First-principles data

r2SCAN molecular dynamics predicts that the indium recoil atom in cubic InP (space group F-43m, cubic) (144-atom cell, T = 0 K, struck atom bound to 4 P atoms, initial momentum tilted about 3° from [-1-1-1] and 68° from the direction of a bonding partner, P atom 4.4 Å forward along the recoil axis at a lateral offset of 2.2 Å) (remark: not checked against measurements; may be off, as a trajectory didn't conserve energy well) has a displacement threshold Td for residual damage of any type of 10.4 eV and a threshold displacement energy for Frenkel pair formation (not necessarily involving the struck atom) of 10.4 eV.
r2SCAN molecular dynamics gives the recoil ejection of HfF from the surface of rearranged form of amorphous HfO2 with F, then modified (O replaced by 2 F: 1.7 per nm²) (centre-of-mass kick of 18.64 eV on HfF along the outward normal, anchored by 5 Hf-O and 2 Hf-F bonds, Hf 3.35 Å under the highest atom, 1.19 nm² cell, 0 K, one trajectory, fragment defined as the kicked atoms plus attached ligands, excluding any that came off) (remark: may be off, as the trajectory didn't conserve energy well; a learned potential made the glass) a Δz_frag at t = 119.86 fs of 3.54 angstrom, a Δz_frag at t = 146.58 fs of 4.02 angstrom, a Δz_frag at t = 176.03 fs of 4.54 angstrom, a Δz_frag at t = 203.44 fs of 5.00 angstrom, a Δz_frag at t = 235.34 fs of 5.54 angstrom and a Δz_frag at t = 267.12 fs of 6.00 angstrom.
r2SCAN+rVV10 predicts that the reaction Hf(OCH3)3* + F* → Hf vacancy + HfF(OCH3)3(g) at a top Hf atom (originally bonded to 6 F; already out on the surface, 6.3 Å from its lattice site) on fluorinated monoclinic HfO2(-111), with 18.3 F per nm² (in a rebuilt form of the surface, 1.31 nm² cell) (remark: not checked against measurements; includes a rearrangement of the surface; the surface has many rebuilt forms, and lower ones may exist; the surface is metastable, as it has a lower form) has an etch product desorption energy of 3.52 eV.
transition-state theory with Eckart tunneling on r2SCAN-D4//ωB97X-D3(BJ) gives the gas-phase reaction Hf(CH3O)(MeCp)2(CH3) + cyclo[NHSiH2NHSiH2] → Hf(NHSiH2NHSiH2(cyclo[C(CH3)CHCHCHCH]))(CH3O)(MeCp)(CH3) (second reactant: a molecular model of a silazane ring of two Si; surface modeled: silicon nitride) (remark: not checked against measurements; another of the model's groups binds in the highest saddle, which may lie too low; a structure keeps a stray imaginary mode; part of the path wasn't followed, so the barrier may be higher) a log10(k∞/cm³ molecule⁻¹ s⁻¹) at 100 °C of -27.5, a log10(k∞/cm³ molecule⁻¹ s⁻¹) at 200 °C of -25.2, a log10(k∞/cm³ molecule⁻¹ s⁻¹) at 300 °C of -23.6 and a log10(k∞/cm³ molecule⁻¹ s⁻¹) at 400 °C of -22.5.
RPBE gives zirconium diffusion along the coincidence-site-lattice interface between iridium (111) and titanium-terminated TiN(111) (16:13 coincidence cell, rotation angle 13.9°, TiN strained by 0.8% and 0.8%) (remark: the same calculation in r2SCAN missed its lab check; an idealized interface; metastable, as the host can rebuild around the defect) an Arrhenius activation energy for diffusion along [-101], including any point-defect formation term of 3.32 eV, an Arrhenius activation energy for diffusion along [1-21], including any point-defect formation term of 3.32 eV, an activation energy in the easiest direction minus the bulk value of -0.53 eV and an activation energy in the easiest direction minus the bulk value, plus the segregation energy of -0.53 eV.
DD-PBE0 on HSE06 geometries gives N on O's site next to Si on Zr's site in monoclinic ZrO2 (space group P21/c) (charge 0, spin 1/2, on the O site with 4 Zr at a mean 2.21 Å, about C1 symmetry, nucleus: Si with 3 O at 1.65 to 1.70 Å and 1 N at 1.77 Å, part of the defect, 1.77 Å from the atom with the most spin) (remark: this charge is never the stable one; the isotropic part lacks core polarization) an isotropic ²⁹Si hyperfine parameter A_iso of 37.8 MHz and a ²⁹Si anisotropic hyperfine parameter b (with A∥ = a + 2b) of 0.96 MHz.
HSE06 gives Si_As in cubic InAl3As4 (space group P-43m, cubic) (ordered structure, atoms exchanged with the bulk elements) (remark: not converged with the cell's size; not checked against measurements) an E_form at the VBM (q = 0) of 2.48 eV.
RPBE on r2SCAN geometries predicts that sodium diffusing by the vacancy mechanism in cubic OsAl (space group Pm-3m, cubic) (at an Al lattice site with a paired Al vacancy, rich limits bounded by the pure elements or by spontaneously forming vacancies, no competing compounds included) (remark: the same calculation in r2SCAN missed its lab check; a lower, disordered structure isn't counted; diffusion in real samples may be far faster) has an activation energy for diffusion including vacancy formation in the osmium-rich limit of 4.65 eV and an activation energy for diffusion including vacancy formation in the aluminum-rich limit of 5.38 eV.
optB86b-vdW on r2SCAN geometries predicts that zinc diffusing by the vacancy mechanism in hexagonal Pd2Si (space group P-62m, hexagonal) (substitutional on the Pd site, paired with V_Pd) (remark: the same calculation in r2SCAN missed its lab check) has a Q at fixed vacancy concentration of 1.05 eV.
ωB97M-V/SMD//B3LYP-D4 gives In–O bond cleavage by F⁻ in the indium silicate cluster model In(OH)2(H2O)-OSi(OH)3 in aqueous solution (1 M etchant, 3 more waters treated explicitly, bond from the metal to the incoming group forms first) (remark: this method missed its lab check; the metal has fewer neighbors than in many solids, so may react far more easily than its film; the metal may hold too few waters; ωB97M-V's barriers on metals are below measured ones; forms with a further bridge, which can be much lower, were left out) a gas-phase electronic energy component of the Gibbs free energy of activation at 25 °C of 82.7 kJ/mol, a continuum solvation term of the activation Gibbs energy ΔG‡ at 25 °C of -31.7 kJ/mol and a ZPE part of the Gibbs barrier (25 °C) of -23.7 kJ/mol.
ωB97M-V/SMD//B3LYP-D4 gives the aqueous cleavage of the Hf-O bond of Hf(OH)3-OY(OH)2(H2O) (a cluster model of doped or mixed HfO2) by H2O2 (keeping its O-O bond) (3 further explicit waters, etchant at 1 mol/L, a path on which the metal first binds the new group) (remark: this method missed its lab check; includes the metal's uptake of water; the metal may hold too few waters; forms with a further bridge, which can be much lower, were left out) an E_elec(PC) rel. to isolated reactants of -151.1 kJ/mol.
HSE06 on r2SCAN geometries gives a Ga atom (bonded to 4 O; 2.85 Å from the defect) at an O vacancy holding two H (charge +2; as one H on metal and a hydroxyl; the missing O was bonded to 2 Ga; nearest metals Ga at 1.8 Å, Ga at 2.0 Å, Ga at 2.7 Å, In at 3.3 Å and In at 3.5 Å) in a-InGaO (In:Ga = 1:2) (remark: such values missed their lab check; a learned potential made the glass) a ⁷¹Ga NMR quadrupolar coupling parameter C_Q of 21.8 MHz.
PBE0-D3(BJ)//ωB97X-D3(BJ) gives the gas-phase protolysis MoCp2Cl2 + N2H4 → Mo(NH2NH)Cp2Cl + HCl (remark: the same calculation in ωB97M-V missed its lab check on activation energies) a relative enthalpy ΔH of the singlet TS in step 1 of 2 at 298 K (separated reactants as zero) of 95.2 kJ/mol.
r2SCAN on HSE06 geometries gives Ir_Ti in tetragonal SrTiO3 (space group I4/mcm, tetragonal) (charge +2, spin 3/2, about C1 symmetry, nucleus: O with 1 Ir at 1.91 Å, 1 Ti at 2.08 Å and 2 Sr at 2.68 to 2.77 Å, 1.91 Å from the atom with the most spin, mean of 2 alike) (remark: some of the distortion may be the host's own) a ¹⁷O NQCC of -4.92 MHz and a ∫(ρ↑ − ρ↓) dV over the atom's Voronoi cell of 0.197 electrons.
r2SCAN+rVV10 gives a C atom (bonded to 3 H and N; one of 6 alike) of intact adsorbed ZrCp(NMe2)3 on bare W(110) surface (coverage 0.88 × 10¹⁴ cm⁻²) (remark: partly dissociated, with a bond stretched by over 18%) a shortest C–H bond length of 1.09 angstrom, a longest C–H bond length of 1.10 angstrom, a C-N bond distance of 1.47 angstrom and a vertical position with respect to the top non-H surface atom prior to adsorption of 3.0 angstrom.
r2SCAN+rVV10 gives the band of the symmetric Si-C stretch of CH3 bonded to Mo and Si (one mode per cell) at the reacting site after the step SiHMe3 → SiMe3* + H* on pristine Mo(110) (supercell cross-section 1.1 nm²) (remark: the product may have lower forms) a d_avg of the bonds involved in the stretching mode of 1.917 angstrom and a Cartesian spring constant between the bonded atoms along the internuclear axis of 10.1 eV/Å².
ωB97X-D3(BJ) gives the post-reactive complex for MoOF4 + Al(C2H5)3 → MoO(C2H5)F3 + Al(C2H5)2F (ligand exchange, gas phase) (singlet state) a distance between the Al and F atoms that become bonded in the reaction of 1.80 angstrom and an Al-F Mayer bond order (bond formed by the reaction) of 0.60.
r2SCAN+rVV10 gives a gain peak (mostly the symmetric Si-H stretch of SiH3 bonded to Si) in the infrared difference spectrum (after less before, reacting groups only, field normal to the surface, 20 cm-1 line width) of the step Si2H6(g) → SiH3* + SiH3* (at two neighbouring top atoms (bare Si and bare Si)) on H-terminated Si(111) (apart from the reaction site) (supercell cross-section 1.2 nm²) (remark: the product may have lower forms) a harmonic vibrational frequency of 2200 cm⁻¹.
r²SCAN predicts that Sr/Si co-substituted AlN in the layered hexagonal phase, kept flat, with cation-site fractions of 12.5% and 12.5%, respectively (cell and ions relaxed to zero stress, single Al36Sr6Si6N48 SQS cell) (remark: not checked against measurements) has a unit-cell edge length a of 3.392 angstrom and a unit-cell dimension along the c axis of 4.335 angstrom.
PBEsol gives gadolinium-doped HfO2, monoclinic P21/c polymorph, 6.25% cation-site substitution, 1.56% of O sites vacant as compensation (in-plane cell vectors of the polar phase's (111) plane scaled by +3% biaxial strain, own orientation of lowest energy, one special quasi-random Hf30Gd2O63 cell) (remark: not checked against measurements) a total energy relative to the ferroelectric orthorhombic (Pca2_1) film of -44.4 meV per formula unit.
rev-vdW-DF2 predicts that the CHCC(O)CHCHCC adsorbate on Rh(100) has a sum of net atomic Bader charges over the adsorbate of -0.97 e, a ΔWF on adsorption, 1.16 nm² per adsorbate of 0.06 eV and a highest harmonic wavenumber of the adsorbate of 3028 cm⁻¹.
LDA gives Ca/Zr co-substituted GaN in the layered hexagonal phase, kept flat, with cation-site fractions of 8.33% and 8.33%, respectively (film constrained in plane to the (0001) net of the wurtzite phase, equibiaxial strain -2%, alloy modeled by one Ga40Ca4Zr4N48 SQS) (remark: not checked against measurements) a unit-cell edge length a of 3.174 angstrom and a unit-cell dimension along the c axis of 5.412 angstrom.
HISS gives P on O's site in beta-Ga2O3 (space group C2/m) (on the O site with 3 Ga neighbours at a mean 1.87 Å, net spin 1 μB at charge +2 and 0 μB at charge +1, in a metastable form at charge +2) (remark: one charge is never the lowest (negative U); such values missed their lab check) a spectral width of the emission at T = 0 K (e⁻ capture, initial q = +2) of 0.59 eV.
HISS gives O_i point defect near the interface of a-Al2O3 on a-In3GaZn2O8 (1.4 Å into the amorphous Al2O3 from interface 2, bonded to 1 Al + 2 O at charge +2, bonded to 3 Al + 1 In at charge -2, Fermi level at the VBM of amorphous In3GaZn2O8, against O2 molecules) (remark: one site in one model; includes a wider rearrangement of the stack; not checked against measurements) a defect formation energy in charge state -2 of 4.95 eV.
PBEsol on HSE06 geometries predicts that Pd on Ga's site in zinc-blende GaAs (space group F-43m) (charge -1, spin 1, about C3v symmetry, nucleus: Pd with 4 As at 2.44 to 2.46 Å, part of the defect and with the most spin) (remark: transition-metal guests' couplings missed their lab check; the ground state is unsure; sensitive to the k-mesh; the orbital term is left out, and may be large) has an isotropic ¹⁰⁵Pd hyperfine coupling a of 11.0 MHz and a b(¹⁰⁵Pd) [A∥ = a + 2b] of 8.62 MHz.
ωB97M-V/SMD//B3LYP-D4 predicts that Ge–O bond scission in Ge(OH)-OGeOH, a molecular model of GeO, via acidic hydrolysis with H3O⁺ in water (associative pathway, 3 additional explicit waters, etchant concentration 1 mol/L) (remark: this method missed its lab check) has a gas-phase electronic energy component of the Gibbs free energy of activation at 25 °C of -102.1 kJ/mol, a continuum solvation term of the activation Gibbs energy ΔG‡ at 25 °C of 59.3 kJ/mol, a ZPE part of the Gibbs barrier (25 °C) of 10.9 kJ/mol, a finite-temperature enthalpy correction to the Gibbs free energy barrier (without ZPVE) at 25 °C of -5.2 kJ/mol and a ΔG‡ − ΔH‡ at 25 °C (entropic term, −TΔS‡) of 66.5 kJ/mol.
RPBE on r2SCAN geometries gives Si on Ru's site in RuTi (space group Pm-3m) (remark: not checked against measurements) a Si impurity formation energy, referenced to bulk Si and bulk Ru of 0.88 eV.
r2SCAN+rVV10 predicts that Y/V co-substituted Pca2₁ ZrO2 (Y on 3.12% of cation sites, V on 3.12% of cation sites) (0 GPa, one Zr30YVO64 quasirandom supercell, spatially uniform +P to −P switching, cross-plane oxygen motion through Pbcm) has an average anion displacement relative to the cations of 0.745 angstrom and a path-averaged dynamical charge of the anion of -2.03 e.
DD-PBE0 on HSE06 geometries gives Ti_Hf in tetragonal HfSiO4 (space group I4_1/amd, tetragonal) (charge -1, spin 1/2, about D2d symmetry, nucleus: Si with 4 O at 1.61 to 1.63 Å, 2.97 Å from the atom with the most spin, mean of 2 alike) (remark: the isotropic part lacks core polarization) an isotropic ²⁹Si hyperfine parameter A_iso of -0.60 MHz and a ²⁹Si anisotropic hyperfine parameter b (with A∥ = a + 2b) of -0.54 MHz.
PBEsol ΔSCF on r2SCAN+rVV10 geometries predicts that a Co atom (in a molecule with no bond to the surface; bonded to 7 C) of intact adsorbed CoCp(CO)2 on a-InGaZnO4 (6.9 OH/nm²) (coverage 0.86 × 10¹⁴ cm⁻²) (remark: not checked against measurements; one small patch, and a learned potential made the glass; the surface is metastable, as it has a lower form; less sure for a transition metal in a compound) has a Co 2p3/2 core-level shift relative to Co bonded to 7 C in gas-phase CpCo(CO)2 of -0.38 eV.
ωB97M-V/C-PCM//B3LYP-D4 gives H2O2(aq) oxidation of the Si–C bond of the SiC or SiCO cluster model Si(OH)F2–CH2SiH3 (explicit solvation by 3 extra waters, 1 molar etchant, oxidation in more than one elementary step) (remark: this method missed its lab check; in ωB97M-V/SMD it lies below a neighboring minimum, so is no barrier from that side) a Gibbs free energy of the first transition state (Si-O bond formation and H transfer) relative to the separated reactants at 25 °C of 58.3 kJ/mol.
ωB97M-V//ωB97X-D3(BJ) predicts that the product complex of the gas-phase protolysis Ir(CH2CHCHCH2)Cp + HI → Ir(CH2CHCHCH2)I + CpH (singlet state) (remark: not checked against measurements) has a relative enthalpy at 298 K (vs. separated reactants) of -59.5 kJ/mol.